First-principles data

[HSE06+D3(BJ)] Hf5SSe9 (Cm), sheet, 1 layer: calculated minimum vertical band gap = 1.486 eV